Calculated properties

When neutral Vac_{Te} (next to 3 Hf) in a sheet of Hf2 Pt1 Se4 Te2 (27-atom cell) is calculated with HISS (remark: doubtful), the electron affinity is 4.85 eV.
When the (010) surface of InAlPAs in Cm (6.1 Å film) is calculated with sX-LDA, the electron affinity is 4.88 eV.
We ran HSEsol on a (110)-oriented Pb2 S3 Sn1 surface in Pmmn (11.7 Å film) and found that its electron affinity is 3.38 eV.
When a (11-20)-oriented K1 Li1 Sb1 Tl1 surface in R3m (9.4 Å film) is calculated with HSE, the electron affinity is 2.74 eV.